Simulation summary

Formula; Space group; Theory; Density of electronic states g(E) within roughly 0.2 eV on either side of the Fermi level [states/eV per atom]
La2AsO2; I4/mmm; r2SCAN+SOC; 0.208